Calculated properties

| formula | case | functional | remark | segregation energy ΔE_seg from a bulk W substitutional site (negative if bound) [eV] |
|---|---|---|---|---|
| Si at the Σ13 symmetric tilt grain boundary of bcc W with boundary plane (510) and tilt axis [001] | substituting on the most open W site, one solute atom per 0.77 nm² | r2SCAN | this method missed its lab check | 0.38 |